Q: What does r²SCAN+U give for manganese orthotitanate in P4<sub>3</sub>22?
A: The vibrational free energy (50 K) is 62 meV/atom, the vibrational free energy (100 K) is 61 meV/atom, the vibrational free energy (200 K) is 52 meV/atom, the vibrational free energy (298 K) is 36 meV/atom, the vibrational free energy (600 K) is -52 meV/atom and the vibrational free energy (1000 K) is -224 meV/atom.

Q: What does r²SCAN give for ZrCrSi in Pnma?
A: The highest phonon frequency is 377 cm-1, the mean phonon frequency is 231 cm-1, the Debye temperature of the mean phonon frequency is 443 K, the widest phonon gap is 48 cm-1, the zero point energy is 43.0 meV/atom and the isochoric specific heat at 298 K is 0.390 J/(g K).

Task: estimate the r²SCAN + spin-orbit coupling result for holes in calcite-type ScBO3 in R-3c.
Answer: Seebeck coefficient at 900 K (doping 1e+18 per cm³) 890 μV/K, Seebeck coefficient at 900 K (doping 1e+19 per cm³) 692 μV/K, Seebeck coefficient at 900 K (doping 1e+20 per cm³) 493 μV/K and Seebeck coefficient at 900 K (doping 1e+21 per cm³) 296 μV/K

Task: estimate the r²SCAN + spin-orbit coupling result for holes in KAlP4O12 in C2/m (remark: The holes are so heavy that they may hop rather than move in bands, which the calculation assumes).
Answer: Seebeck coefficient at 300 K (doping 1e+18 per cm³) 695 μV/K, Seebeck coefficient at 300 K (doping 1e+19 per cm³) 496 μV/K, Seebeck coefficient at 300 K (doping 1e+20 per cm³) 298 μV/K and Seebeck coefficient at 300 K (doping 1e+21 per cm³) 103 μV/K